Within r2SCAN-D4//ωB97X-D3(BJ), the gas-phase dissociative ionization e⁻ + BH(iPr)2 → BH(iPr) + iPr⁺ + 2 e⁻ (remark: not checked against measurements) is found to have a thermodynamic threshold energy at 0 K of 11.19 eV.

Within ωB97M-V/SMD//B3LYP-D4, Ti–N bond scission in TiF₃-NHTi(OH)₃ (oxidized Ti nitride surface cluster) by aqueous HF in the presence of H₃O⁺ (3 more waters included explicitly, 1 mol dm⁻³ etchant with its components already associated, metal first takes up the new ligand) (remark: this method missed its lab check; includes the metal's uptake of water; the metal may hold too few waters; forms with a further bridge, which can be much lower, were left out) is found to have a relative electronic energy of the product complex (separated reactants set to zero) of -300.3 kJ mol⁻¹.

A pair of substitutional tantalum (replacing ruthenium) and interstitial carbon atoms in Ru (space group P6₃/mmc) (supercell size: 96 sites) was studied in RPBE on rescaled r2SCAN geometries (remark: not checked against measurements), where its Eb of the most stable configuration found (Eb > 0 for attraction) equals 0.218 eV.

Within RPBE on r2SCAN geometries, vacancy-assisted cadmium migration in nickel silicide Ni₂Si (space group Pnma) (Ni-site species + V_Ni pair, cell setting with b < a < c) (remark: not checked against measurements) is found to have a solute–vacancy binding energy (positive = attractive) of 0.33 eV.